First-principles data

Formula & Case & Theory & Remark & Result \\
\hline
reaction Mo(PhEt)2* → Mo(cyclo[C(CHCH3)CHCHCHCHCH])(PhEt)* + H* on Mo(321) precovered with 7.8 O per nm² & 1.67 nm² cell, PhEt: ethylbenzene & optB88-vdW//rev-vdW-DF2 & the same calculation in rev-vdW-DF2 missed its lab check on clean surfaces' barriers & energy of the transition state relative to the gas-phase reactant -1.82 eV \\
the reaction Rh(CH2CHCH2)(CO)2* → Rh(CO)2* + CH2CHCH2* on Si-terminated MnP-type RhSi(011) (axes b < a < c) precovered with 7.6 Cl per nm² & 1.58 nm² cell & r²SCAN+rVV10//rev-vdW-DF2 & the same calculation in rev-vdW-DF2 missed its lab check on clean surfaces' barriers; the barrier may be too high, as the path starts above the reactants' lowest state; the layer rearranges into a higher form than its reference, and a lower one may exist & energy of the transition state relative to the gas-phase reactant -0.76 eV; energy of the transition state less that on the clean surface, both relative to the gas 2.24 eV \\
HCHO* → CH$_{2}$* + O* step on ruthenium(0001) carrying 3.1 preadsorbed N,N'-dimethylacetamidinate (Me-amd) ligands per nm² & 1.59 nm² cell, Me-amd: N,N'-dimethylacetamidinate & r²SCAN+rVV10//rev-vdW-DF2 & the same calculation in rev-vdW-DF2 missed its lab check on clean surfaces' barriers; any barrier to entering the layer is left out & energy of the transition state relative to the gas-phase reactant -0.51 eV \\
surface reaction cyclo[C(CH$_{2}$CH$_{3}$)(SiI$_{3}$)CHCHCHCH](ads) → EtCp(ads) + SiI$_{3}$(ads) on CoSi$_{2}$(110) with mixed Co/Si termination & - & RPBE//rev-vdW-DF2 & - & energy of the transition state relative to the gas-phase reactant 1.49 eV \\
elementary step Ir(CH$_{2}$CHCH$_{2}$)(CO)$_{3}$* → Ir(CH$_{2}$CCH$_{2}$)(CO)$_{3}$* + H* on CH$_{2}$CHCH$_{2}$-covered Ir(111) with 3.1 preadsorbed CH$_{2}$CHCH$_{2}$ per nm² & A = 1.61 nm² & RPBE//rev-vdW-DF2 & the barrier may be far too high, as the path may not begin at the reactant's lowest pose & energy of the transition state relative to the gas-phase reactant 0.93 eV; energy of the transition state less that on the clean surface, both relative to the gas 2.20 eV \\
decomposition of adsorbed Rh(acac)3 to adsorbed Rh(acac)2 and adsorbed acetylacetonate on the rhodium (111) surface precovered with 11.4 aluminum atoms per square nanometer & 1.57 nm² cell, acac: acetylacetonate & rev-vdW-DF2 & this method missed its lab check on clean surfaces' barriers; the layer has a lower arrangement that the search missed; the barrier may be far too high, as the path may not begin at the reactant's lowest pose; the search may have missed a lower arrangement of the layer; the path may rise further; only an estimate, as no saddle converged; further bonds break past the saddle & energy of the transition state relative to the gas-phase reactant -0.40 eV \\
the reaction WBr5* → WBr4* + Br* on Si-terminated tetragonal WSi2(112) precovered with 4.8 CH3 per nm² & 1.24 nm² cell & RPBE//rev-vdW-DF2 & the surface itself rearranges; the layer rearranges into a higher form than its reference, and a lower one may exist; any barrier to entering the layer is left out & energy of the transition state relative to the gas-phase reactant 2.79 eV \\
reaction Ru(dmbd)(CO)3* → Ru(CO)3* + dmbd* on Al-terminated RuAl(100) precovered with 14.9 Al per nm² & 1.61 nm² cell, dmbd: 2,3-dimethylbutadiene & rev-vdW-DF2 & this method missed its lab check on clean surfaces' barriers; the barrier may be far too high, as the path may not begin at the reactant's lowest pose; the layer is metastable; only an estimate, as no saddle converged; further bonds break past the saddle & energy of the transition state relative to the gas-phase reactant -0.74 eV \\